| Formula | System | Functional | Remark | log10 of the net rate per site in s⁻¹ at 150 °C, ignoring competing reactions | log10 of the net rate per site in s⁻¹ at 250 °C, ignoring competing reactions | log10 of the net rate per site in s⁻¹ at 350 °C, ignoring competing reactions |
|---|---|---|---|---|---|---|
| amorphous HfO$_{2}$ surface bearing 6.7 OH groups per nm² | reaction O-H* + HfCp(NMe2)3 → O-Hf(C5H5)(NMe2)2* + HNMe2 (HfCp(NMe2)3 = (cyclopentadienyl)tris(dimethylamido)hafnium) at a full inhibitor layer of octylphosphonic acid (bound by OctPO3H2 + OH* → PC8H17O3* + H* + H2O; 5.0 per nm²), 1.19 nm² cell, gas at 10 Pa | transition-state theory on rev-vdW-DF2//r2SCAN+rVV10 | not checked against measurements; a structure isn't fully relaxed; from a constrained structure, not a true saddle; one patch of a glass that a learned potential made; the final products' energy is unknown; the reference layer relaxed to a lower form; with estimated vibrations | -221.0 | -180.2 | -152.4 |